1. wurtzite BP (#186), Cl_P center, 1 in 36: GAM substitutional energy 5.3 eV
2. Y6ZnTe3S2 (#12), Cl_S center, 1 in 6: MACE-MPA-0 (machine-learned potential) substitutional energy 1.3 eV
3. kyanite (Al2SiO5), Au_Al center (site 4 of 4), 1 in 8: hybrid DFT (HSE06) a 5.687 Å, b-axis length 7.219 Å, cell length c 7.978 Å, average nearest-neighbor distance at the 6-coordinate dopant site 2.123 Å, relative variation of the volume per atom 4.868 %
4. TiRh7 (#225), neutral Rh_Ti center, 32-atom cell, Ti-rich: hybrid DFT (HSE06) (remark: doubtful: it includes the strain energy of another functional's geometry) E_f 3.8 eV
5. SrCrNiP2 (I-4m2), Ti substituting for Cr, 1 in 5: DFT (r2SCAN) DOS near E_F (about ±0.4 eV) 0.309 states/eV per atom, spin polarization near the Fermi level 59.34 %, net μ_spin per cell 8 μ_B, highest spin moment of any atom 2.379 μ_B
6. Nb4O5 (P42/nmc), (001) surface, 7.2 Å film: r²SCAN+SOC work function 4.1 eV
7. Zr2Sb (I4/mmm), (100) surface, 8.2 Å film: r²SCAN+SOC (remark: doubtful: it includes the strain energy of another functional's geometry) surface energy γ 1.6 J/m²
8. CrSnO4 (#119), (100)-oriented surface, 7.6 Å film: DFT (r2SCAN) average nearest-neighbor distance ⟨d_NN⟩ 1.885 Å, slab thickness d between the centres of the outermost atoms 6.556 Å, smallest interatomic separation 1.692 Å